First-principles data

## MgSnO2 in Pm, neutral Mg vacancy (site 1 of 3), 24-atom cell, from the pure elements
r2SCAN+D3(BJ) results
formation energy: 5.4 eV

## Co2Al5 in P63/mmc, neutral Al-on-Co antisite (6-fold site), 28-atom cell, Co-rich
PET-OMat-S (machine-learned potential) results
formation energy: 3.9 eV

## trigonal titanium disulphide in P-3m1, neutral Ti vacancy, 27-atom cell, S-rich
PBE+D3(BJ) results
formation energy: 3.1 eV

## rhombohedral MgZnO2 in R-3m, neutral Zn vacancy, 32-atom cell, from the pure elements
r2SCAN meta-GGA results
formation energy: 5.4 eV

## AlBAsSb in R3m, neutral H interstitial, 28-atom cell, from the pure elements
DFT (PBE) results
formation energy: 0.8 eV

## rhombohedral Mg2SnGeO6 in R3, neutral Ge on the Mg site (site 1 of 2), 40-atom cell, from the pure elements
DFT (PBEsol) results
formation energy: 4.8 eV

## monoclinic Ta5NbN3 in Cm, neutral Nb on the Ta site (site 3 of 3), 27-atom cell, from the pure elements
DFT (PBE) results
formation energy: -0.1 eV

## monoclinic InGa2Al3N6 in Cm, neutral Al vacancy (site 3 of 3), 36-atom cell, from the pure elements
DFT (PBE) results
formation energy: 8.8 eV

## trigonal InAlSbAs in P3m1, neutral In vacancy (next to 4 Sb), 36-atom cell, from the pure elements
PET-OMat-S (machine-learned potential) results
formation energy: 1.2 eV

## Heusler LiPd2Ge, neutral Pd vacancy, 32-atom cell, from the pure elements
optB88-vdW results
remark: doubtful: it includes the strain energy of another functional's geometry
formation energy: 0.3 eV

## trigonal GaAlP2 in P3m1, neutral native P interstitial, 36-atom cell, from the pure elements
PW91 results
remark: doubtful: it includes the strain energy of another functional's geometry
formation energy: 3.2 eV

## monoclinic Ge3Si3N8 in C2, neutral N vacancy (site 4 of 4), 28-atom cell, from the pure elements
PBE+D3(BJ) results
remark: doubtful: it includes the strain energy of another functional's geometry
formation energy: 3.2 eV

## monoclinic NaLiC2 in C2, neutral H interstitial defect, 24-atom cell, from the pure elements
DFT (PBE) results
formation energy: 2.1 eV

## rhombohedral ZrTiC2 in R-3m, neutral Ti on the Zr site, 28-atom cell, from the pure elements
PET-OMAD-S (machine-learned potential) results
formation energy: 0.1 eV

## trigonal WMoAl10 in P312, neutral Al vacancy (site 4 of 5), 36-atom cell, from the pure elements
DFT (PBEsol) results
formation energy: 2.0 eV

## TaC in P3m1, neutral Ta interstitial, 30-atom cell, C-rich
PET-MAD-S 1.6 (machine-learned potential) results
formation energy: 2.9 eV